Simulation summary

| crystal | space group | method | result |
|---|---|---|---|
| Sr-Ca-Zn compound SrCa2Zn4 | Immm | DFT (r2SCAN) | magnitude of the Ca quadrupole coupling constant 0.387 MHz; highest NQR transition frequency for Ca 0.079 MHz |
| Zr6B2CS3 | C2/m | DFT (r2SCAN) | interband ε2 averaged over 800–2500 nm 9.2 |
| Co-Ni compound Co3Ni | P21/m | DFT (r2SCAN) | electric field gradient Vzz at Ni -0.65 ×10²¹ V/m²; asymmetry parameter η of the Ni EFG tensor 0.03; magnitude of the Ni quadrupole coupling constant 2.56 MHz; highest NQR transition frequency for Ni 1.28 MHz |
| SnSbAs2 | Cm | r2SCAN+rVV10 | DOS at EF with SOC 0.39 per eV per atom |
| Ni-Ir compound NiIr3 | I4/mmm | DFT (r2SCAN) | imaginary part of the interband dielectric function at 3 eV 19; imaginary part of the interband dielectric function at 5 eV 6.7 |
| Sr-Ir-Ga-Sn compound Sr2Ir2GaSn3 | Cm | DFT (r2SCAN) | electric field gradient Vzz at Ga 10.8 ×10²¹ V/m²; asymmetry parameter η of the Ga EFG tensor 0.04; magnitude of the Ga quadrupole coupling constant 44.6 MHz; highest NQR transition frequency for Ga 22.3 MHz |
| LuIrSn | P-62m | DFT (r2SCAN) | formation energy from the elements -0.9 eV/atom |
| CaLaNi4Sn2 | P-6m2 | DFT (r2SCAN) | La 5d PDOS per atom integrated over occupied states 2.1; centre of gravity of the occupied La 5d states with respect to the Fermi energy -2.45 eV; La 4f PDOS per atom integrated over occupied states 0.2; centre of gravity of the occupied La 4f states with respect to the Fermi energy -1.67 eV; Ni 3d PDOS per atom integrated over occupied states 9.0; centre of gravity of the occupied Ni 3d states with respect to the Fermi energy -1.74 eV |
| Cu3NbSe2S2 | Cmm2 | DFT (r2SCAN) | VB1–VB2 splitting 0.00 eV |
| Cr3Sb(PO4)4 | Pm | r2SCAN+U | calculated min. direct gap 1.60 eV; calculated SOC-corrected band gap 1.50 eV |
| sodium neodymium erbium telluride Na3Nd2ErTe6 | C2/m | r2SCAN+rVV10 | Nd 5d PDOS per atom integrated over occupied states 1.9; Er 5d PDOS per atom integrated over occupied states 1.8; Te 5s PDOS per atom integrated over occupied states 1.7; tellurium 5s band centre (filled states only, valence band top at zero) -10.17 eV; Te 5p PDOS per atom integrated over occupied states 4.8; tellurium 5p band centre (filled states only, valence band top at zero) -1.74 eV |
| Ir-Cu-Zn compound IrCu6Zn10 | P-31m | DFT (r2SCAN) | electric field gradient Vzz at Cu -3.31 ×10²¹ V/m²; asymmetry parameter η of the Cu EFG tensor 0.36; magnitude of the Cu quadrupole coupling constant 17.6 MHz; highest NQR transition frequency for Cu 9.00 MHz |
| Ta-Ru compound Ta2Ru3 | I4/mmm | DFT (r2SCAN) | bulk modulus B0 253 GPa |
| Hf3O3N2 | Cmc21 | hybrid DFT (HSE06) | calculated bandgap 4.6 eV |
| AcI2Br | Cmcm | r2SCAN+rVV10 | ⟨V_Bader⟩(Ac) 25.6 Å³; ⟨V_Bader⟩(I) 46.1 Å³; ⟨V_Bader⟩(Br) 39.4 Å³ |
| barium indium bismuth phosphide Ba2In2Bi2P | C2/m | r2SCAN+rVV10 | CIELAB lightness L* 75; CIE a* 4; b* value -1; chroma C* 4 |